Simulation summary

With DFT-r2SCAN, we obtain for In<sub>2</sub>O<sub>3</sub> (space group P6<sub>3</sub>/mmc, No. 194) (at 2 GPa) a min. optical phonon freq. at Γ (imag. as negative) of 68.91 cm-1.

With DFT-r2SCAN, we obtain for MgCa<sub>2</sub>O<sub>3</sub> (space group Immm, No. 71) (remark: doubtful: two programs disagree under PBEsol) a min. optical phonon freq. at Γ (imag. as negative) of -32.28 cm-1.

With DFT-PBEsol, we obtain for TiHfNS (space group P6<sub>3</sub>mc, No. 186) a min. optical phonon freq. at Γ (imag. as negative) of 88.76 cm-1, a phonon-limited basal-plane resistivity at 300 K of 17.84 μΩ·cm, a phonon-limited electrical resistivity ρ<sub>c</sub> at 300 K of 31.23 μΩ·cm, a λ<sub>ep</sub> of 0.457 and a conduction-electron mean free path at 300 K of 5.763 nm.

Calculations on SrMg3Si2 (space group Pn-3m) with DFT-PBEsol yield an average volume per atom of 25.5 Å³/atom.

Calculations on ordered KTa<sub>0.5</sub>Nb<sub>0.5</sub>O<sub>3</sub> (space group Imm2, No. 44) with DFT-r2SCAN (remark: without LO-TO splitting) yield a highest phonon wavenumber at q = 0 (without LO–TO splitting) of 914 cm-1.

With DFT (LDA), we obtain for ordered GaSe<sub>0.5</sub>S<sub>0.5</sub> (space group P2/m, No. 10) a computed smallest direct gap of 1.384 eV.

With PET-MAD-S 1.6 (machine-learned potential), we obtain for CuGe<sub>2</sub>Sb<sub>3</sub> (space group Imm2, No. 44) a G<sub>Hill</sub> of 20.13 GPa, a Young's modulus E in the Hill approximation of 53.18 GPa, a Poisson's ratio (Hill) of 0.321, a speed of sound (longitudinal, polycrystalline) of 3.660 km/s, a transverse wave speed c<sub>T</sub> in a polycrystalline solid of 1.879 km/s and an elastic-constant Debye temperature T<sub>D</sub> of 206.7 K.

Calculations on Ni5SbTe2 (space group I4/mmm) (at 4 GPa) with rVV10 yield an average volume per atom of 16.7 Å³/atom.

Calculations on ordered Cd<sub>2</sub>PtIn<sub>0.5</sub>Al<sub>0.5</sub> (space group P-6m2, No. 187) with r2SCAN+SOC yield a heat of formation of -0.39 eV atom⁻¹.

With WC, we obtain for SrGaTaO5 (space group C2/c) (remark: doubtful: it includes the strain energy of another functional's geometry) a heat of formation of -2.70 eV atom⁻¹.

Calculations on IrCaSi<sub>3</sub> (space group I4mm, No. 107) with DFT-PBEsol yield a density of states within about 0.2 eV of the Fermi energy of 0.376 states/eV per atom.

With DFT-PBEsol, we obtain for zinc-blende CdTe (space group F-43m, No. 216) (+3.38% shear strain between [001] and [110]) a strain energy of 2.416 meV per atom and a τ of 0.670 GPa.

Calculations on TiHf<sub>2</sub>SSe<sub>5</sub> (space group P3m1, No. 156) with r2SCAN+D3(BJ) yield a lattice constant a of 3.668 Å, a unit-cell parameter c of 18.28 Å, a density of 6.483 g/cm3 and a mean distance to the closest neighbouring atom of 2.601 Å.

Calculations on Pt2Cd2SSe3 (space group R3m) with DFT-PBEsol yield a heat of formation of -0.25 eV atom⁻¹.

Calculations on Ag<sub>2</sub>CaTe<sub>2</sub> (space group P-3m1, No. 164) with PET-OMat-S (machine-learned potential) (remark: without LO-TO splitting) yield a highest phonon wavenumber at q = 0 (without LO–TO splitting) of 165 cm-1.

Calculations on TiTaV2Ge2 (space group P4mm) with DFT-HSE06 (remark: doubtful: it includes the strain energy of another functional's geometry) yield a heat of formation of -0.62 eV atom⁻¹.